Simulation summary

| Formula | System | Functional | Remark | Decimal logarithm of the uptake-rate ratio H:Si(110) to SiO₂ at 150 °C |
|---|---|---|---|---|
| Si(110), with one H on each top Si atom versus amorphous SiO2 with 4.1 OH per nm² | initial uptake of tricarbonyl(trimethylenemethane)ruthenium with no inhibitor, precursor at 10 Pa | transition-state theory on HSE06-D3(BJ)//r2SCAN+rVV10 (no better than guessing on published processes) | r2SCAN+rVV10 missed its lab check on sticking probabilities; first steps on ideal surfaces, not a film's selectivity; one patch of a glass that a learned potential made; the reference surface relaxed to a lower form; the slab has a lower form; this approach missed its lab check on selectivity | -11.3 |